Calculated properties

Q: What does r2SCAN+rVV10 give for a surface Ga atom (bonded to 4 N, and to Al of the adsorbate; 1.1 Å below the adsorbate-free surface's top heavy atom) beside reacted AlMe3 (split into CH3Al (on Ga and N) and 2 × CH3 (on Ga)) on bare, unpassivated (10-10) GaN (areal coverage of 1.01 per square nanometer) (remark: other products may be lower)?
A: The smallest bonded Ga–N distance is 1.86 Å, the longest Ga–N bond length is 1.95 Å and the interatomic distance of the Ga-Al bond (substrate to adsorbate) is 2.46 Å.